Within DD-RSH-CAM, substitutional Na on the Ti site (NaTi) in rhombohedral BaTiO3 is found to have a distance between Na and its nearest neighbor O in the +1 charge state of 2.07 Å, an off-center distance of the Na dopant, charge state +1 of 0.22 Å, a distance between Na and its nearest neighbor O in the -1 charge state of 2.22 Å, an off-center distance of the Na dopant, charge state -1 of 0.21 Å, a distance between Na and its nearest neighbor O in the -3 charge state of 2.24 Å and an off-center distance of the Na dopant, charge state -3 of 0.19 Å.